Simulation summary

We ran rev-vdW-DF2 on atomic I adsorbed on Si-terminated Mo3Si(110) precovered with 3.7 N(CH3)2 per nm² (1.35 nm² cell) (remark: the search may have missed a lower arrangement of the layer) and found that its minimum adsorbate–surface I–Mo distance is 2.86 Å.